Simulation summary

With r2SCAN+rVV10, we obtain for Cs2(SeH)I (P21/m, monoclinic) an electrons per atom (filled shells, Cs 5p) of 6.0, a band centre from the valence band top (filled shells, Cs 5p) of -7.89 eV, an electrons per atom (filled shells, H 1s) of 1.0, a band centre from the valence band top (filled shells, H 1s) of -6.57 eV, an electrons per atom (filled shells, Se 4p) of 4.9 and a band centre from the valence band top (filled shells, Se 4p) of -0.98 eV.